According to r²SCAN, Na$_{2}$TiO$_{3}$ (C2/c) (at 600 kelvin) has a lattice thermal conductivity within one 100 nm grain (a) of 3.8 W/(m K), a lattice thermal conductivity within one 100 nm grain (b) of 2.4 W/(m K) and a lattice thermal conductivity within one 100 nm grain (c) of 4.7 W/(m K).
At the r²SCAN level, fergusonite YbNbO$_{4}$ (at 300 kelvin) shows a lattice thermal conductivity within one 100 nm grain (a) of 4.2 W/(m K), a lattice thermal conductivity within one 100 nm grain (b) of 3.3 W/(m K) and a lattice thermal conductivity within one 100 nm grain (c) of 4.4 W/(m K).
At the r2SCAN+rVV10 level, CaAl$_{2}$Te$_{4}$ (P4/nbm) (at 600 kelvin) shows a lattice thermal conductivity within one 100 nm grain (a) of 0.54 W/(m K), a lattice thermal conductivity within one 100 nm grain (b) of 0.54 W/(m K) and a lattice thermal conductivity within one 100 nm grain (c) of 1.2 W/(m K).
At the r²SCAN level, SrBiO$_{2}$F (P2$_{1}$/m) (at 300 kelvin) shows a lattice thermal conductivity within one 100 nm grain (a) of 1.6 W/(m K), a lattice thermal conductivity within one 100 nm grain (b) of 3.6 W/(m K) and a lattice thermal conductivity within one 100 nm grain (c) of 1.8 W/(m K).
According to r2SCAN+rVV10, BaCuCrTe3 (P21/m) (at 600 K) has a lattice thermal conductivity within one 100 nm grain (a) of 0.53 W/(m K), a lattice thermal conductivity within one 100 nm grain (b) of 1.2 W/(m K) and a lattice thermal conductivity within one 100 nm grain (c) of 0.55 W/(m K).
According to r²SCAN, Y3RuO6 (R-3) (at 600 K) has a lattice thermal conductivity within one 100 nm grain (a) of 3.2 W/(m K), a lattice thermal conductivity within one 100 nm grain (b) of 3.2 W/(m K) and a lattice thermal conductivity within one 100 nm grain (c) of 2.3 W/(m K).
According to r²SCAN, SrZnO2 (P3121) (at 300 K) has a lattice thermal conductivity within one 100 nm grain (a) of 1.6 W/(m K), a lattice thermal conductivity within one 100 nm grain (b) of 1.6 W/(m K) and a lattice thermal conductivity within one 100 nm grain (c) of 1.9 W/(m K).
At the r²SCAN level, LaSF (P4/nmm) (at 600 kelvin) shows a lattice thermal conductivity within one 100 nm grain (a) of 2.0 W/(m K), a lattice thermal conductivity within one 100 nm grain (b) of 2.0 W/(m K) and a lattice thermal conductivity within one 100 nm grain (c) of 1.9 W/(m K).
At the r²SCAN level, LiMnSb (P4/nmm) (at 300 kelvin) shows a lattice thermal conductivity within one 100 nm grain (a) of 4.7 W/(m K), a lattice thermal conductivity within one 100 nm grain (b) of 4.7 W/(m K) and a lattice thermal conductivity within one 100 nm grain (c) of 2.3 W/(m K).
According to r2SCAN+U, Al$_{4}$Cr$_{2}$O$_{9}$ (P$\bar{3}$c1) (at 300 kelvin) has a lattice thermal conductivity within one 100 nm grain (a) of 15 W/(m K), a lattice thermal conductivity within one 100 nm grain (b) of 15 W/(m K) and a lattice thermal conductivity within one 100 nm grain (c) of 13 W/(m K).
According to r2SCAN+rVV10, MgCd2ZnSe4 (I-4) (at 300 K) has a lattice thermal conductivity within one 100 nm grain (a) of 2.5 W/(m K), a lattice thermal conductivity within one 100 nm grain (b) of 2.5 W/(m K) and a lattice thermal conductivity within one 100 nm grain (c) of 2.2 W/(m K).
At the r²SCAN level, monoclinic AlNbO$_{4}$ (at 300 kelvin) shows a lattice thermal conductivity within one 100 nm grain (a) of 5.4 W/(m K), a lattice thermal conductivity within one 100 nm grain (b) of 9.1 W/(m K) and a lattice thermal conductivity within one 100 nm grain (c) of 6.3 W/(m K).
According to r2SCAN+rVV10, LaYTe$_{3}$ (Cmcm) (at 300 kelvin) has a lattice thermal conductivity within one 100 nm grain (a) of 1.5 W/(m K), a lattice thermal conductivity within one 100 nm grain (b) of 0.71 W/(m K) and a lattice thermal conductivity within one 100 nm grain (c) of 1.1 W/(m K).
According to r²SCAN, Rh2(SeO3)3 (P63/m) (at 300 K) has a lattice thermal conductivity within one 100 nm grain (a) of 2.2 W/(m K), a lattice thermal conductivity within one 100 nm grain (b) of 2.2 W/(m K) and a lattice thermal conductivity within one 100 nm grain (c) of 6.5 W/(m K).
At the r2SCAN+U level, MgVO$_{2}$ (R$\bar{3}$m) (at 300 kelvin) shows a lattice thermal conductivity within one 100 nm grain (a) of 21 W/(m K), a lattice thermal conductivity within one 100 nm grain (b) of 21 W/(m K) and a lattice thermal conductivity within one 100 nm grain (c) of 16 W/(m K).
According to r2SCAN+rVV10, K$_{2}$PdBrCl$_{3}$ (Amm2) (at 300 kelvin) has a lattice thermal conductivity within one 100 nm grain (a) of 0.57 W/(m K), a lattice thermal conductivity within one 100 nm grain (b) of 0.71 W/(m K) and a lattice thermal conductivity within one 100 nm grain (c) of 0.66 W/(m K).